{"compound": "SrBrCl", "space_group": "Cmmm", "method": "rev-vdW-DF2", "conduction-band effective mass [m_e]": 0.39}
{"compound": "trisodium phosphide (Na3P)", "space_group": "Pm-3m", "method": "DFT (PBEsol)", "conduction-band effective mass [m_e]": 0.17}